Calculated properties

r2SCAN+rVV10 run on Al9Ga12Ge2P19 (P1, #1), close pair (remark: doubtful: it includes the strain energy of another functional's geometry) finished: pair interaction energy E_int (negative values indicate attraction) = -0.082 eV